First-principles data

face-centered cubic Pd, -2% biaxial strain in the (001) plane / revPBE+SOC / density of states within about 0.2 eV of the Fermi level 1.992 states/eV per atom / mean Fermi velocity 2.960 10⁵ m/s